Calculated properties

wurtzite GaP (P63mc) | GGA-PBE | heat of formation: -0.4 eV per atom; vs measured: GaP (F-43m): formation enthalpy = -103.8 kJ/mol, or -0.5379 eV/atom (from red phosphorus)
Cd2HgZn2S5 (R3m) | GGA-PBE | heat of formation: -0.6 eV per atom
monoclinic cadmium zinc chloride CdZnCl4 (C2/m, monoclinic) | PBEsol+D3(BJ) | heat of formation: -1.2 eV per atom
orthorhombic hafnium tin sulfide HfSnS4 (Imma, orthorhombic) | vdW-DF (remark: doubtful: it includes the strain energy of another functional's geometry) | heat of formation: -1.1 eV per atom
monoclinic CdO6Se2Zn (P2_1/c, monoclinic) | DFT-LDA | heat of formation: -1.3 eV per atom
rutile molybdenum dioxide | GGA-PBE | heat of formation: -1.8 eV per atom; vs measured: formation enthalpy = -130 kcal/mol (tetragonal, TiO2 type, 298 K)
tetragonal strontium nickel arsenide SrNi2As2 (I4/mmm, tetragonal) | PET-OMat-S (machine-learned potential) | heat of formation: -0.7 eV per atom
wurtzite ZnO (P63mc) | vdW-DF-cx (remark: doubtful: it includes the strain energy of another functional's geometry) | heat of formation: -1.5 eV per atom; vs measured: formation enthalpy = -348.3 kJ/mol (zincite, 298 K)
monoclinic cobalt palladium silicide CoPdSi2 (P2_1, monoclinic) | GGA-PBEsol | heat of formation: -0.5 eV per atom
trigonal calcium aluminum germanide CaAl2Ge2 (P-3m1, trigonal) | PET-MAD-S 1.6 (machine-learned potential) | heat of formation: -0.5 eV per atom
m-lithium zirconate | DFT-LDA (remark: doubtful: it includes the strain energy of another functional's geometry) | heat of formation: -3.1 eV per atom; vs measured: formation enthalpy = -1760.2 kJ/mol (298.15 K)
monoclinic AlAs2Br2Nb (Pm, monoclinic) | WC (remark: doubtful: it includes the strain energy of another functional's geometry) | heat of formation: -0.4 eV per atom
trigonal AuNiPdSn intermetallic (P3m1, trigonal) | WC (remark: doubtful: it includes the strain energy of another functional's geometry) | heat of formation: -0.1 eV per atom
S4Sc4SeTe, atomically thin sheet | MACE-MPA-0 (machine-learned potential) | heat of formation: -1.6 eV per atom
orthorhombic O2SZn3 (Imm2, orthorhombic) | GGA-PBE | heat of formation: -1.2 eV per atom
rhombohedral chromium silicon telluride (CrSiTe3) (R-3, rhombohedral), atomically thin sheet, 1-layer | rev-vdW-DF2 | heat of formation: 0.0 eV per atom